Simulation summary

* amorphous In-Ga-Zn oxide (In:Ga:Zn = 4:2:3), In atom (bonded to 4 O at 2.04 to 2.12 Å), defect-free, quenched sample 2: LAK on r²SCAN geometries (remark: such values missed their lab check, which had only other elements; a learned potential made the glass) C_Q (e²qQ/h) of ¹¹⁵In -258 MHz
* amorphous In-Ga-Zn-O (In:Ga:Zn = 5:1:6), In atom (bonded to 5 O; to 6 O without the defect; 2.13 Å from the defect) at an O vacancy (charge 0; the missing O was bonded to 4 In; nearest metals In at 1.5 Å, In at 2.1 Å, In at 2.2 Å, In at 2.6 Å and Zn at 3.7 Å): HSE06 on r²SCAN geometries (remark: such values missed their lab check, which had only other elements; a learned potential made the glass) C_Q (e²qQ/h) of ¹¹⁵In -195 MHz
* amorphous oxide of In and Ga in the atomic ratio 2:1, In atom (bonded to 6 O; 3.73 Å from the defect) at an O vacancy (charge 0; the missing O was bonded to 4 In; nearest metals In at 1.9 Å, In at 2.1 Å, In at 2.2 Å, In at 2.6 Å and In at 3.6 Å): HSE06 on r²SCAN geometries (remark: such values missed their lab check, which had only other elements; a learned potential made the glass; it may ionize in a larger cell) C_Q (e²qQ/h) of ¹¹⁵In -203 MHz
* amorphous oxide of In and Ga in the atomic ratio 3:1, In atom (bonded to 5 O; to 6 O without the defect; 2.77 Å from the defect) at interstitial H (charge +1; as a hydroxyl; nearest metals In at 2.7 Å, In at 2.8 Å, In at 2.8 Å, In at 3.0 Å and In at 3.0 Å): r2SCAN meta-GGA (remark: such values missed their lab check, which had only other elements; a learned potential made the glass; includes a lasting rearrangement of the glass) C_Q (e²qQ/h) of ¹¹⁵In 148 MHz, quadrupolar asymmetry 0.42
* amorphous InGaZnO4 of low density (5.24 g/cm³), In atom (bonded to 6 O; 3.45 Å from the defect) at an O vacancy holding one H (charge -1; as H on metal; the missing O was bonded to 2 In and 2 Zn; nearest metals In at 1.7 Å, Zn at 1.8 Å, In at 2.1 Å, Zn at 2.3 Å and Ga at 3.4 Å): LAK on r²SCAN geometries (remark: such values missed their lab check, which had only other elements; a learned potential made the glass; it may ionize in a larger cell; metals trap two of the electrons, and in HSE06 such forms are almost never as stable as charge +1; the sign means little, as η is near 1) C_Q (e²qQ/h) of ¹¹⁵In 99 MHz
* amorphous In-Ga-Zn-O (In:Ga:Zn = 10:1:1), In atom (bonded to 6 O; 2.60 Å from the defect) at interstitial H (charge -1; as a hydroxyl; nearest metals Zn at 2.5 Å, In at 2.6 Å, In at 2.7 Å, In at 3.4 Å and In at 3.6 Å): LAK on r²SCAN geometries (remark: such values missed their lab check, which had only other elements; a learned potential made the glass; it may ionize in a larger cell; metals trap two of the electrons, and in HSE06 such forms are almost never as stable as charge +1; includes a lasting rearrangement of the glass) C_Q (e²qQ/h) of ¹¹⁵In -147 MHz
* amorphous In2O3, In atom (neighbours O at 2.09, 2.15, 2.21, 2.30 and 2.49 Å; H at 1.75 Å; nearest metal In at 3.12 Å; 1.75 Å from the defect) at interstitial H (charge -1; as H on metal; nearest metals In at 1.8 Å, In at 2.3 Å, In at 2.5 Å, In at 2.5 Å and In at 3.2 Å): LAK on r²SCAN geometries (remark: such values missed their lab check, which had only other elements; a learned potential made the glass; usually not the lowest form at this charge) C_Q (e²qQ/h) of ¹¹⁵In -342 MHz, quadrupolar asymmetry 0.32
* amorphous In-Ga-Zn oxide (In:Ga:Zn = 3:1:2), In atom (bonded to 6 O at 2.05 to 2.48 Å), defect-free, quenched sample 5: r2SCAN meta-GGA (remark: such values missed their lab check, which had only other elements; a learned potential made the glass) C_Q (e²qQ/h) of ¹¹⁵In -283 MHz, quadrupolar asymmetry 0.76
* amorphous In-Ga oxide (In:Ga = 1:1), In atom (bonded to 5 O; 2.07 Å from the defect) at an O vacancy (charge +2; the missing O was bonded to 2 In and 1 Ga; nearest metals In at 2.1 Å, In at 2.4 Å, Ga at 2.6 Å, Ga at 3.6 Å and In at 3.7 Å): HSE06 on r²SCAN geometries (remark: such values missed their lab check, which had only other elements; a learned potential made the glass; includes a lasting rearrangement of the glass) C_Q (e²qQ/h) of ¹¹⁵In -284 MHz
* amorphous In-Ga-Zn-O (In:Ga:Zn = 2:2:1), In atom (bonded to 5 O and 1 H; to 5 O without the defect; 2.03 Å from the defect) at interstitial H (charge -1; as H on metal; nearest metals In at 1.9 Å, In at 2.0 Å, In at 2.8 Å, In at 3.1 Å and In at 3.4 Å): HSE06 on r²SCAN geometries (remark: such values missed their lab check, which had only other elements; a learned potential made the glass; usually not the lowest form at this charge) C_Q (e²qQ/h) of ¹¹⁵In -171 MHz
* amorphous In-Ga-Zn-O (In:Ga:Zn = 2:1:1), In atom (bonded to 6 O; to 5 O without the defect; 3.77 Å from the defect) at interstitial H (charge -1; as H on metal; nearest metals In at 1.8 Å, In at 1.9 Å, Ga at 2.8 Å, In at 3.4 Å and Ga at 3.5 Å): LAK on r²SCAN geometries (remark: such values missed their lab check, which had only other elements; a learned potential made the glass; usually not the lowest form at this charge) C_Q (e²qQ/h) of ¹¹⁵In 249 MHz
* amorphous In-Ga-Zn-O (In:Ga:Zn = 5:1:3), In atom (bonded to 5 O; 2.95 Å from the defect) at an O vacancy (charge +2; the missing O was bonded to 1 Ga and 2 Zn; nearest metals Zn at 2.4 Å, Zn at 2.5 Å, Ga at 2.7 Å, In at 2.9 Å and Ga at 3.4 Å): r2SCAN meta-GGA (remark: such values missed their lab check, which had only other elements; a learned potential made the glass) C_Q (e²qQ/h) of ¹¹⁵In 257 MHz, quadrupolar asymmetry 0.47